Compound & Symmetry & Functional & Long-wavelength refractive index & ε$_{∞}$ & Optical constant n at 589 nm & Long-wavelength refractive-index anisotropy & Birefringence at 589 nm & Direct absorption onset at α = 1 μm⁻¹ [eV] \\
\hline
NaThON & R-3m, no. 166 & r2SCAN shifted to the HSE06 gap & 2.23 & 4.97 & 2.31 & 0.070 & 0.079 & 3.69 \\
K$_{2}$RaIrO$_{4}$ & I-4m2, no. 119 & r2SCAN shifted to the HSE06 gap & 2.00 & 4.02 & 2.12 & 0.283 & 0.341 & 2.35 \\
Bi3RuO7 & C2221 & r2SCAN shifted to the HSE06 gap & 3.24 & 10.5 & 2.05 & 0.243 & 0.602 & 1.24 \\
AgZn$_{2}$GaTe$_{4}$ & I-42m, no. 121 & r2SCAN+rVV10 shifted to the HSE06 gap & 2.87 & 8.26 & 3.33 & 0.006 & 0.021 & 1.80 \\